At the LAK on r2SCAN geometries level, an O atom (bonded to 1 In, 1 Ga and 1 Zn at 1.91 to 2.04 Å) in amorphous InGaZnO4 of low density (5.53 g/cm³) (defect-free, quenched sample 6) (remark: such values missed their lab check; a learned potential made the glass; the sign means little, as η is near 1) shows an oxygen-17 quadrupolar coupling C_Q of 4.18 MHz.